Computed values

With HSE06 + SOC, we obtain for holes in CuMg2AlSe4 (I-42m, tetragonal) a S at carrier concentration 1e+18 cm⁻³ and T = 600 K of 724 μV K⁻¹, a S at carrier concentration 1e+19 cm⁻³ and T = 600 K of 527 μV K⁻¹, a S at carrier concentration 1e+20 cm⁻³ and T = 600 K of 334 μV K⁻¹ and a S at carrier concentration 1e+21 cm⁻³ and T = 600 K of 169 μV K⁻¹.

With r²SCAN + SOC, we obtain for holes in KLi3PbO4 (P-1, triclinic) (remark: The holes are so heavy that they may hop rather than move in bands, which the calculation assumes) a S at carrier concentration 1e+18 cm⁻³ and T = 600 K of 832 μV K⁻¹, a S at carrier concentration 1e+19 cm⁻³ and T = 600 K of 633 μV K⁻¹, a S at carrier concentration 1e+20 cm⁻³ and T = 600 K of 435 μV K⁻¹ and a S at carrier concentration 1e+21 cm⁻³ and T = 600 K of 238 μV K⁻¹.

With r²SCAN + SOC, we obtain for electrons in Rb2PtTe2 (Immm, orthorhombic) (remark: The undoped crystal's own electrons and holes change the coefficient by 10 μV/K or more up to 10¹⁸ per cm³ at 900 K, and the second set's often at heavier doping and lower temperature too. Those values hang on the gap, and on giving electrons and holes the same relaxation time. r2SCAN usually makes a gap too narrow. HSE06 gives these bands a gap of 1.57 eV) a S at carrier concentration 1e+18 cm⁻³ and T = 600 K of -654 μV K⁻¹, a S at carrier concentration 1e+19 cm⁻³ and T = 600 K of -456 μV K⁻¹, a S at carrier concentration 1e+20 cm⁻³ and T = 600 K of -259 μV K⁻¹ and a S at carrier concentration 1e+21 cm⁻³ and T = 600 K of -78 μV K⁻¹.

Calculations on holes in LaBiO3 (R-3, rhombohedral) with r²SCAN + SOC yield a S at carrier concentration 1e+18 cm⁻³ and T = 600 K of 746 μV K⁻¹, a S at carrier concentration 1e+19 cm⁻³ and T = 600 K of 547 μV K⁻¹, a S at carrier concentration 1e+20 cm⁻³ and T = 600 K of 350 μV K⁻¹ and a S at carrier concentration 1e+21 cm⁻³ and T = 600 K of 161 μV K⁻¹.

Calculations on holes in ZnGeAsP (Cc, monoclinic) with r²SCAN + SOC yield a S at carrier concentration 1e+18 cm⁻³ and T = 600 K of 564 μV K⁻¹, a S at carrier concentration 1e+19 cm⁻³ and T = 600 K of 371 μV K⁻¹, a S at carrier concentration 1e+20 cm⁻³ and T = 600 K of 202 μV K⁻¹ and a S at carrier concentration 1e+21 cm⁻³ and T = 600 K of 78 μV K⁻¹.

Calculations on holes in C8H10K4O13 (C2) with r²SCAN + SOC (remark: The holes are so heavy that they may hop rather than move in bands, which the calculation assumes) yield a S at carrier concentration 1e+18 cm⁻³ and T = 600 K of 762 μV K⁻¹, a S at carrier concentration 1e+19 cm⁻³ and T = 600 K of 564 μV K⁻¹, a S at carrier concentration 1e+20 cm⁻³ and T = 600 K of 365 μV K⁻¹ and a S at carrier concentration 1e+21 cm⁻³ and T = 600 K of 166 μV K⁻¹.

With r²SCAN + SOC, we obtain for holes in johachidolite (CaAlB3O7) a S at carrier concentration 1e+18 cm⁻³ and T = 600 K of 808 μV K⁻¹, a S at carrier concentration 1e+19 cm⁻³ and T = 600 K of 610 μV K⁻¹, a S at carrier concentration 1e+20 cm⁻³ and T = 600 K of 412 μV K⁻¹ and a S at carrier concentration 1e+21 cm⁻³ and T = 600 K of 213 μV K⁻¹.

With r²SCAN + SOC, we obtain for electrons in Na2CN2 (C2/m) a S at carrier concentration 1e+18 cm⁻³ and T = 600 K of -537 μV K⁻¹, a S at carrier concentration 1e+19 cm⁻³ and T = 600 K of -340 μV K⁻¹, a S at carrier concentration 1e+20 cm⁻³ and T = 600 K of -157 μV K⁻¹ and a S at carrier concentration 1e+21 cm⁻³ and T = 600 K of -43 μV K⁻¹.

Calculations on holes in Ba4InTaO8 (Cmmm, orthorhombic) with HSE06 + SOC yield a S at carrier concentration 1e+18 cm⁻³ and T = 600 K of 759 μV K⁻¹, a S at carrier concentration 1e+19 cm⁻³ and T = 600 K of 561 μV K⁻¹, a S at carrier concentration 1e+20 cm⁻³ and T = 600 K of 368 μV K⁻¹ and a S at carrier concentration 1e+21 cm⁻³ and T = 600 K of 198 μV K⁻¹.

With r²SCAN + SOC, we obtain for holes in cubic barium titanate (Pm-3m, cubic) a S at carrier concentration 1e+18 cm⁻³ and T = 600 K of 826 μV K⁻¹, a S at carrier concentration 1e+19 cm⁻³ and T = 600 K of 628 μV K⁻¹, a S at carrier concentration 1e+20 cm⁻³ and T = 600 K of 430 μV K⁻¹ and a S at carrier concentration 1e+21 cm⁻³ and T = 600 K of 235 μV K⁻¹.

With r²SCAN + SOC, we obtain for electrons in rhombohedral aluminum carbide (R-3m, rhombohedral) a S at carrier concentration 1e+18 cm⁻³ and T = 600 K of -623 μV K⁻¹, a S at carrier concentration 1e+19 cm⁻³ and T = 600 K of -425 μV K⁻¹, a S at carrier concentration 1e+20 cm⁻³ and T = 600 K of -236 μV K⁻¹ and a S at carrier concentration 1e+21 cm⁻³ and T = 600 K of -69 μV K⁻¹.

Calculations on holes in NASICON-type BaTi4(PO4)6 with HSE06 + SOC (remark: The holes are so heavy that they may hop rather than move in bands, which the calculation assumes) yield a S at carrier concentration 1e+18 cm⁻³ and T = 600 K of 819 μV K⁻¹, a S at carrier concentration 1e+19 cm⁻³ and T = 600 K of 621 μV K⁻¹, a S at carrier concentration 1e+20 cm⁻³ and T = 600 K of 422 μV K⁻¹ and a S at carrier concentration 1e+21 cm⁻³ and T = 600 K of 223 μV K⁻¹.

With r²SCAN + SOC, we obtain for holes in sodium orthotitanate (Na4TiO4) (P-1, triclinic) (remark: The holes are so heavy that they may hop rather than move in bands, which the calculation assumes) a S at carrier concentration 1e+18 cm⁻³ and T = 600 K of 887 μV K⁻¹, a S at carrier concentration 1e+19 cm⁻³ and T = 600 K of 688 μV K⁻¹, a S at carrier concentration 1e+20 cm⁻³ and T = 600 K of 490 μV K⁻¹ and a S at carrier concentration 1e+21 cm⁻³ and T = 600 K of 293 μV K⁻¹.

Calculations on electrons in Cd3Te2Se (Cc, monoclinic) with HSE06 + SOC yield a S at carrier concentration 1e+18 cm⁻³ and T = 600 K of -295 μV K⁻¹ and a S at carrier concentration 1e+19 cm⁻³ and T = 600 K of -126 μV K⁻¹.

Calculations on electrons in ilmenite sodium bismuthate (R-3, rhombohedral) with r²SCAN + SOC yield a S at carrier concentration 1e+18 cm⁻³ and T = 600 K of -468 μV K⁻¹, a S at carrier concentration 1e+19 cm⁻³ and T = 600 K of -274 μV K⁻¹ and a S at carrier concentration 1e+20 cm⁻³ and T = 600 K of -109 μV K⁻¹.

Calculations on electrons in Bi2CuScS5 (Cmc21, orthorhombic) with r²SCAN + SOC (remark: The undoped crystal's own electrons and holes change the coefficient by 10 μV/K or more up to 10¹⁹ per cm³ at 900 K, and the second set's often at heavier doping and lower temperature too. Those values hang on the gap, and on giving electrons and holes the same relaxation time. r2SCAN usually makes a gap too narrow. HSE06 gives these bands a gap of 1.32 eV) yield a S at carrier concentration 1e+18 cm⁻³ and T = 600 K of -608 μV K⁻¹, a S at carrier concentration 1e+19 cm⁻³ and T = 600 K of -420 μV K⁻¹, a S at carrier concentration 1e+20 cm⁻³ and T = 600 K of -237 μV K⁻¹ and a S at carrier concentration 1e+21 cm⁻³ and T = 600 K of -79 μV K⁻¹.

Calculations on electrons in Ba4Nb2O9 (P63/m) with r²SCAN + SOC yield a S at carrier concentration 1e+18 cm⁻³ and T = 600 K of -694 μV K⁻¹, a S at carrier concentration 1e+19 cm⁻³ and T = 600 K of -496 μV K⁻¹, a S at carrier concentration 1e+20 cm⁻³ and T = 600 K of -299 μV K⁻¹ and a S at carrier concentration 1e+21 cm⁻³ and T = 600 K of -118 μV K⁻¹.

Calculations on electrons in MgCd2Se2S (Cmc21, orthorhombic) with r²SCAN + SOC yield a S at carrier concentration 1e+18 cm⁻³ and T = 600 K of -365 μV K⁻¹, a S at carrier concentration 1e+19 cm⁻³ and T = 600 K of -179 μV K⁻¹ and a S at carrier concentration 1e+20 cm⁻³ and T = 600 K of -56 μV K⁻¹.

Calculations on holes in Sr2Bi2O2Se3 (C2/m, monoclinic) with r²SCAN + SOC (remark: The undoped crystal's own electrons and holes change the coefficient by 10 μV/K or more up to 10¹⁸ per cm³ at 900 K, and the second set's often at heavier doping and lower temperature too. Those values hang on the gap, and on giving electrons and holes the same relaxation time. r2SCAN usually makes a gap too narrow. HSE06 gives these bands a gap of 1.25 eV) yield a S at carrier concentration 1e+18 cm⁻³ and T = 600 K of 555 μV K⁻¹, a S at carrier concentration 1e+19 cm⁻³ and T = 600 K of 361 μV K⁻¹, a S at carrier concentration 1e+20 cm⁻³ and T = 600 K of 190 μV K⁻¹ and a S at carrier concentration 1e+21 cm⁻³ and T = 600 K of 68 μV K⁻¹.

With r²SCAN + SOC, we obtain for electrons in TmBi2O4Cl (P4/mmm, tetragonal) a S at carrier concentration 1e+18 cm⁻³ and T = 600 K of -436 μV K⁻¹, a S at carrier concentration 1e+19 cm⁻³ and T = 600 K of -244 μV K⁻¹ and a S at carrier concentration 1e+20 cm⁻³ and T = 600 K of -89 μV K⁻¹.

With r²SCAN + SOC, we obtain for holes in ZrAsO4 (Cm, monoclinic) a S at carrier concentration 1e+18 cm⁻³ and T = 600 K of 783 μV K⁻¹, a S at carrier concentration 1e+19 cm⁻³ and T = 600 K of 585 μV K⁻¹, a S at carrier concentration 1e+20 cm⁻³ and T = 600 K of 387 μV K⁻¹ and a S at carrier concentration 1e+21 cm⁻³ and T = 600 K of 189 μV K⁻¹.

With r²SCAN + SOC, we obtain for electrons in scheelite-type barium tungstate a S at carrier concentration 1e+18 cm⁻³ and T = 600 K of -796 μV K⁻¹, a S at carrier concentration 1e+19 cm⁻³ and T = 600 K of -598 μV K⁻¹, a S at carrier concentration 1e+20 cm⁻³ and T = 600 K of -400 μV K⁻¹ and a S at carrier concentration 1e+21 cm⁻³ and T = 600 K of -207 μV K⁻¹.

With HSE06 + SOC, we obtain for electrons in ZrGe2F8 (C2/m) a S at carrier concentration 1e+18 cm⁻³ and T = 600 K of -754 μV K⁻¹, a S at carrier concentration 1e+19 cm⁻³ and T = 600 K of -556 μV K⁻¹, a S at carrier concentration 1e+20 cm⁻³ and T = 600 K of -357 μV K⁻¹ and a S at carrier concentration 1e+21 cm⁻³ and T = 600 K of -162 μV K⁻¹.

Calculations on holes in La3GaO6 (Cmc21) with HSE06 + SOC yield a S at carrier concentration 1e+18 cm⁻³ and T = 600 K of 765 μV K⁻¹, a S at carrier concentration 1e+19 cm⁻³ and T = 600 K of 567 μV K⁻¹, a S at carrier concentration 1e+20 cm⁻³ and T = 600 K of 369 μV K⁻¹ and a S at carrier concentration 1e+21 cm⁻³ and T = 600 K of 174 μV K⁻¹.